First-principles data

TaCu3Te2S2 (Cmm2, #35) by r2SCAN → longitudinal e_max 0.19 C m⁻², effective d33 along the optimum direction 3.9 pC/N, maximum shear piezoelectric response d_shear 7.5 pC/N, absolute value of the hydrostatic piezoelectric charge coefficient 2.1 pC/N, longitudinal g_max 59.2 mV m/N, max. thickness-mode k² 0.9 %
RbAuH4 (C2/c) by r2SCAN → Rb rms displacement from equilibrium along a, ⟨u_a²⟩^(1/2), at 298 K 0.195 Å, rms displacement of Rb along the b axis at 298 K 0.185 Å, root mean square atomic displacement (Rb, ∥ c, 298 K) 0.198 Å, Au rms displacement from equilibrium along a, ⟨u_a²⟩^(1/2), at 298 K 0.176 Å, rms displacement of Au along the b axis at 298 K 0.177 Å, root mean square atomic displacement (Au, ∥ c, 298 K) 0.201 Å